DFT results

Q: What does DFT-HSE06 give for RuZrSe (space group F-43m)?
A: The volume per atom is 18.4 Å3/atom.

Task: estimate the DFT-HSE06 result for PdMoNbZr (space group F-43m).
Answer: E_form -0.24 eV atom⁻¹